At the DFT-PBEsol level, tungsten monocarbide (WC) in P-6m2, No. 187 (WC prototype, fully relaxed shear in the (11-22)[11-2-3] slip system) (remark: the same calculation in r2SCAN missed its lab check) shows a theoretical shear strength at the first true-stress peak of 58.0 GPa.

At the HSE06 on r2SCAN geometries level, CdS in P63mc (wurtzite structure, in shear on (0001) along [2-1-10], other stresses relaxed) (remark: the same calculation in r2SCAN missed its lab check) shows an estimated ideal shear strength (ISS) at the peak strain from r2SCAN of 3.24 GPa.

According to RPBE, an ordered alloy with Mn substituting for 1 of 8 Ga atoms in gallium monoarsenide (GaAs) in F-43m, No. 216 (electrically neutral F-43m cell of Ga7MnAs8, shear loading along [11-2] on (111), fully relaxed apart from the imposed shear) (remark: not checked against measurements; earlier instabilities weren't tested) has a theoretical shear strength at the first true-stress peak of 4.56 GPa, a critical engineering shear strain at the stress peak of 31.5 % and a solute-induced relative change in the ideal shear strength (ISS) of the host of -13.9 %.

At the DFT-PBEsol level, aluminium arsenide (AlAs) in F-43m, No. 216 (sheared along [11-2] on (111) with all other stress components relaxed to a constant 2 GPa hydrostatic tension, stress and strain in excess of their hydrostatic values) (remark: not checked against measurements; another distortion may set in much earlier) shows a theoretical shear strength at the first true-stress peak of 5.19 GPa and a critical engineering shear strain at the stress peak of 35 %.

At the DFT-PBEsol level, cobalt monoaluminide (CoAl) in Pm-3m, No. 221 (fully relaxed (112)[-1-11] shear deformation) (remark: the same calculation in r2SCAN missed its lab check) shows a theoretical shear strength at the first true-stress peak of 12.5 GPa.

According to DFT-r2SCAN, common salt (NaCl) in Fm-3m, No. 225 (fully relaxed (001)[110] shear deformation) (remark: this method missed its lab check) has a theoretical shear strength at the first true-stress peak of 2.76 GPa and a ratio of ideal shear strength to shear modulus of 0.191.

At the DFT-r2SCAN level, cadmium(II) selenide (CdSe) in P63mc, No. 186 (hexagonal wurtzite, shear plane (0001), shear direction [2-1-10], cell otherwise free to deform) (remark: this method missed its lab check) shows a theoretical shear strength at the first true-stress peak of 2.37 GPa and a ratio of ideal shear strength to shear modulus of 0.183.

At the DFT-PBEsol level, Mo3Al in Pm-3n, No. 223 (Cr3Si prototype, fully relaxed shear in the (001)[010] slip system) (remark: the same calculation in r2SCAN missed its lab check) shows a theoretical shear strength at the first true-stress peak of 23.8 GPa.

At the RPBE level, beryllium selenide (BeSe) in F-43m, No. 216 (fully relaxed (111)[1-10] shear deformation) (remark: the same calculation in r2SCAN missed its lab check) shows a theoretical shear strength at the first true-stress peak of 9.64 GPa.

According to DFT-r2SCAN, scandium trialuminide (Al3Sc) in Pm-3m, No. 221 (L12, (110)[001] shear, remaining stress components relaxed to zero) (remark: this method missed its lab check; in r2SCAN an instability sets in before the peak) has a theoretical shear strength at the first true-stress peak of 17.2 GPa and a ratio of ideal shear strength to shear modulus of 0.198.

At the RPBE level, GaN in F-43m (in shear on (111) along [1-10], other stresses relaxed) (remark: the same calculation in r2SCAN missed its lab check) shows a theoretical shear strength at the first true-stress peak of 16.4 GPa.

According to RPBE, zirconium disilicide (ZrSi2) in Cmcm, No. 63 (C49-type, c < a < b, shear on the (010) plane in the [001] direction, all other stresses relaxed) (remark: the same calculation in r2SCAN missed its lab check) has a theoretical shear strength at the first true-stress peak of 13.6 GPa.